DFT results

Formula	Symmetry	Theory	Computed lowest direct bandgap [eV]
rubidium tetrafluoroaluminate	No. 127	HSE	9.80